Computed values

Compound; Symmetry; Case; Method; Remark; Result
initially bare monoclinic HfO2(-111), then modified (O replaced by 2 F: 0.8 per nm²); -; recoil ejection of HfF from the surface, kick along the outward normal to the group HfF as a whole with ligands that it shared with its neighbours, which has 5 Hf-O, 1 Hf-F and 1 F-Hf bonds to the surface and whose Hf lies 1.23 Å below the highest atom, 1.31 nm² cell at 0 K; r2SCAN+rVV10 on r2SCAN geometries; not checked against measurements; single-point removal energy of neutral HfF with no geometry optimization 22.27 eV
neutral P atom interacting with a neutral Cu atom in vacuum; -; zero of energy at infinitely separated atoms, lowest electronic state obtained; scalar-relativistic PBE0; not checked against measurements; "V(r = 0.2 Å) 8287.9 eV; V(r = 0.25 Å) 5194.7 eV; V(r = 0.3 Å) 3394.5 eV; V(r = 0.35 Å) 2287.3 eV; V(r = 0.4 Å) 1584.0 eV; V(r = 0.45 Å) 1133.4 eV"
reaction HI* + O* → OH* + I* on δ-Ni2Si(100); -; -; non-spin-polarized r2SCAN+rVV10//rev-vdW-DF2 in VASP; "the same calculation in rev-vdW-DF2 missed its lab check; these minima needn't be the lowest"; "forward barrier height from the neighboring reactant-side minimum to the saddle point 0.064 eV; reverse barrier height measured from the first local minimum past the saddle point 1.017 eV"
NbAs; I41md; free-standing (001) slab, 0.59 nm thick,, thickness: 4 atomic layers, surfaces: nonequivalent, top termination: Nb; DFT (r2SCAN); magnetic here, unlike the bulk, perhaps spuriously; N(EF) 0.422 states/(eV atom)
gaseous Si(NMe2)3; -; name: tris(dimethylamido)silicon; ωB97M-V//ωB97X-D3(BJ); -; "Si 3p AO contribution to the ionized MO (vertical ionization) 35 %; N 2p AO contribution to the ionized MO (vertical ionization) 29 %; Si 3s AO contribution to the ionized MO (vertical ionization) 18 %; H 1s AO contribution to the ionized MO (vertical ionization) 5 %; C 2p AO contribution to the ionized MO (vertical ionization) 5 %; share of the vertical-ionization hole orbital not accounted for by the isolated atoms' occupied shells 4 %"
gaseous SH(NEt2); -; name: (diethylamido)hydridosulfur; ωB97M-V//ωB97X-D3(BJ); -; energy of the relaxed cation relative to the cation at the neutral geometry -1.35 eV
GeAsSe; Pnna; Zn in an interstitial position; hybrid DFT (HSE06); this charge state isn't settled; "shortest Zn–Se bond length, q = +2 2.44 angstrom; shortest Zn–Se bond length, q = 0 2.45 angstrom; shortest Zn–Se bond length, q = -2 2.55 angstrom"
an isolated pair of neutral Xe and W atoms; -; lowest electronic state found, relative to the separate atoms; scalar-relativistic LDA; "not checked against measurements; lacks spin-orbit coupling, which matters here"; V(r = 3.25 Å) -0.214 eV
gaseous BaH; -; name: barium monohydride; ωB97X-D3(BJ); -; r(Ba-H) 2.231 angstrom
amorphous InGaZnO4 with a low mass density of 5.53 g cm⁻³; -; "Ga atom (bonded to 4 O; 3.36 Å from the defect) at interstitial H (charge -1; as a hydroxyl; nearest metals Zn at 2.3 Å, Zn at 2.4 Å, Ga at 3.0 Å, In at 3.0 Å and Zn at 3.0 Å)"; DFT (r2SCAN); "such values missed their lab check; a learned potential made the glass; metals trap two of the electrons, and in HSE06 such forms are almost never as stable as charge +1; includes a lasting rearrangement of the glass"; "⁷¹Ga quadrupolar coupling constant C_Q 13.9 MHz; ηQ 0.67"
α-cristobalite SiO2(101) with 4.9 single silanols per nm²; -; "Cl atom (in Cl3HfMgO; bonded to Hf; accepting an H bond from O; one of 2 alike) of the adsorbed product of the step Mg-O-H* + HfCl4 → Mg-O-HfCl3* + HCl (earlier: MgCp2 binds at O-H and loses Cp as CpH, then H2O replaces the grafted group's Cp with OH, releasing CpH), coverage 0.61 per nm²"; HSE06 ΔSCF on r2SCAN+rVV10 geometries; "its lab check passed, but had no case like this; the product may have lower forms"; BE(Cl 2p3/2) relative to E_vac of the surface prior to adsorption (single-line experimental calibration) 205.14 eV
hcp Ru(10-10) roughened by a compact island of about half a monolayer of its own atoms; -; termination whose next layer down is at a depth of 0.78 Å, surface supercell area 92 Å²; r2SCAN + Boltzmann transport; this method missed its lab check; "degree of diffuse electron scattering, 1 - p (0 when purely specular) 0.851; ⟨Δρ·d⟩ per surface, average over current directions, thick film 5.75 μΩ cm nm; thickness-normalised excess resistivity Δρ·d for one surface of a thick film, current in the [1-210] direction 7.86 μΩ cm nm; thickness-normalised excess resistivity Δρ·d for one surface of a thick film, current in the [0001] direction 3.66 μΩ cm nm"
amorphous phase of In-Ga-Zn-O with 1:1:2 cation stoichiometry; -; "Zn atom (bonded to 4 O; to 5 O without the defect; 2.32 Å from the defect) at interstitial H (charge +1; as a hydroxyl; nearest metals Zn at 2.3 Å, Zn at 2.6 Å, Zn at 2.6 Å, In at 2.7 Å and In at 2.8 Å)"; HSE06 on r2SCAN geometries; "such values missed their lab check; a learned potential made the glass; the sign means little, as η is near 1"; zinc-67 quadrupolar coupling C_Q -32.1 MHz
Ga_Ir defect 0.8 Å beneath the Si-terminated (011) surface of IrSi; -; axis convention b < a < c, Ga relaxes away from the substitutional site; RPBE on rescaled rev-vdW-DF2 geometries; the same calculation in rev-vdW-DF2 missed its lab check on pure metals; substitutional impurity formation energy (μ_Ga set by gaseous GaH3 minus 3/2 H2, μ_Ir by bulk solid Ir) -0.54 eV
monoclinic ZrO2; P21/c; Zr-site Al, charge state -1, free-carrier scattering neglected, defect concentration 1×10²⁰ cm⁻³, lattice parameters a < b < c; PBEsol (partly with r2SCAN force constants) + T-matrix and Boltzmann transport; "the same calculation in r2SCAN missed its lab check on dopants that give free carriers; the defect's scattering is probably a little low; the host's anharmonic force constants fit less well than usual"; "lattice thermal conductivity along the a axis at 300 K 9.25 W m⁻¹ K⁻¹; lattice contribution to the thermal conductivity along [010] at 300 K 10.9 W m⁻¹ K⁻¹; phonon thermal conductivity normal to the (001) plane at 300 K 8.30 W m⁻¹ K⁻¹"
gas-phase reaction WCp2H2 + H2O → WCp2H(OH) + H2; -; -; PBE0-D3(BJ); "not checked against measurements; the barrier from the reactants' complex may be much higher"; "enthalpy of activation, ΔH‡, at T = 298 K for a single step, with separated reactants as the zero of enthalpy 202.3 kJ mol⁻¹; entropic term ΔS‡ of the one-step barrier at 298 K and 1 bar, measured from separated reactants -146 J/(mol K)"